We ran r²SCAN+rVV10 on NaAgMg2Br6 (sodium silver magnesium bromide) (space group C2/c) and found that its theoretical VBM–CBM gap is 3.17 eV.
When Rb2PuSnSe4 (rubidium plutonium tin selenide) (space group P2/m) is calculated with r²SCAN+rVV10, the mean Bader effective charge QB of Rb is 0.78 e, the mean Bader effective charge QB of Pu is 1.80 e, the mean Bader effective charge QB of Sn is 1.02 e and the mean Bader effective charge QB of Se is -1.10 e.
When K2RhOs3O12 (potassium rhodium osmium oxide) (space group R-3m) is calculated with DFT (r2SCAN), the DOS at EF with SOC is 0.40 per eV per atom and the cohesion energy calculated with SO coupling is 4.84 eV/atom.
We ran DFT (r2SCAN) on Zr5Au3S (zirconium gold sulfide) (space group P63/mcm) and found that its average volume per atom is 19.6 Å^3/atom.
When Tl2Ca2PuO6 (space group C2/m) is calculated with DFT (r2SCAN), the hole effective mass along [010] is 3.8 m_0, the effective mass of holes at 6° to the c-axis is 4.9 m_0 and the m* of holes at 6° from the normal to (100) is 6.5 m_0.
We ran DFT (r2SCAN) on the Y-Au-Al compound Y2Au6Al (space group P-3m1) and found that its free-carrier plasma frequency is 4.95 eV, its r.m.s. Fermi speed is 7.07 ×10⁵ m/s, its ρλ is 15.3 ×10⁻¹⁶ Ω m², its smallest intraband plasma frequency is 4.84 eV, its max. plasma freq. is 5.18 eV and its product of bulk resistivity and mean free path (ρ0λ) along the optimal axis is 14.0 ×10⁻¹⁶ Ω m².
When C4H9N3O6 (space group P1) is calculated with r²SCAN+rVV10, the occupation n_2p per N atom is 3.3 and the occupied N 2p band center relative to the valence band maximum is -6.37 eV.
When Na6CaBr8 (sodium calcium bromide) (space group Fm-3m) is calculated with r²SCAN+rVV10 shifted to the HSE06 gap, the long-wavelength index of refraction is 1.70, the clamped-ion dielectric permittivity ε(∞) is 2.89, the RI at 589 nm is 1.73, the Abbe no. is 36, the direct absorption edge (α = 1 μm⁻¹) is 5.63 eV and the theoretical offset of the absorption onset above the band gap is 0.01 eV.